First-principles data

r2SCAN ΔSCF on HSE06 geometries run on amorphous ZrO2 on amorphous Al2O3, mean line of the regular Zr atoms inside the amorphous ZrO2 in a stack (remark: one small model of the interface) finished: difference of the Zr 3d binding energy from that of gaseous ZrF4 (the solid's counted from the valence band maximum of amorphous ZrO2, and the gas's from the vacuum level) = -11.14 eV
LAK ΔSCF on r2SCAN geometries run on W(001)/orthorhombic Hf0.5Zr0.5O2/W(001) stack with 6.0 extra O atoms per nm², Zr atom (bonded to 7 O at 1.99 to 2.52 Å; 3.1 Å into the orthorhombic Hf0.5Zr0.5O2 from the electrode's outer plane that the polarization points towards) in a stack (remark: atoms' shifts narrowly missed their lab check; one small model of the interface; the stack has a lower, rebuilt form; a final state screened by an electron from the metal, up to 1 eV under the poorly screened one; the oxide's binding energies are probably too high) finished: difference of the Zr 3d binding energy from that of gaseous ZrF4 (the solid's counted from the Fermi level, and the gas's from the vacuum level) = -9.34 eV
LAK ΔSCF on r2SCAN geometries run on TiN(001)/a-ZrO2/TiN(001) stack with 5.2 extra O atoms per nm², Zr atom (bonded to 7 O at 1.99 to 2.79 Å; bonded to the added O; 3.6 Å into the amorphous ZrO2 from the electrode's outer plane) at interstitial O (1.7 Å into the amorphous ZrO2 from the electrode's outer plane) in a stack (remark: atoms' shifts narrowly missed their lab check; one small model of the interface; includes a wider rearrangement of the stack; atoms move off their sites; the oxide's binding energies are probably too high) finished: difference of the Zr 3d binding energy from that of gaseous ZrF4 (the solid's counted from the Fermi level, and the gas's from the vacuum level) = -9.49 eV
r2SCAN ΔSCF run on a-ZrO2 between platinum (111) contacts, Zr atom (bonded to 5 O at 2.01 to 2.46 Å and 1 Pt at 2.67 Å; 2.5 Å into the amorphous ZrO2 from the electrode's outer plane) in a stack (remark: atoms' shifts narrowly missed their lab check; one small model of the interface; the oxide's binding energies are probably too high) finished: difference of the Zr 3d binding energy from that of gaseous ZrF4 (the solid's counted from the Fermi level, and the gas's from the vacuum level) = -9.87 eV
PBEsol ΔSCF on HSE06 geometries run on a-Hf0.5Zr0.5O2-coated a-SiO2, mean line of the regular Zr atoms inside the amorphous Hf0.5Zr0.5O2 in a stack (remark: one small model of the interface) finished: difference of the Zr 3d binding energy from that of gaseous ZrF4 (the solid's counted from the valence band maximum of amorphous Hf0.5Zr0.5O2, and the gas's from the vacuum level) = -10.84 eV
r2SCAN ΔSCF run on orthorhombic Hf0.5Zr0.5O2 between TiN(111) electrodes, Zr atom (bonded to 6 O at 2.13 to 2.42 Å; 2.5 Å into the orthorhombic Hf0.5Zr0.5O2 from the electrode's outer plane that the polarization points towards) in a stack (remark: atoms' shifts narrowly missed their lab check; one small model of the interface; the stack's own moments are left out; a final state screened by an electron from the metal, up to 1 eV under the poorly screened one; the oxide's binding energies are probably too high) finished: difference of the Zr 3d binding energy from that of gaseous ZrF4 (the solid's counted from the Fermi level, and the gas's from the vacuum level) = -10.37 eV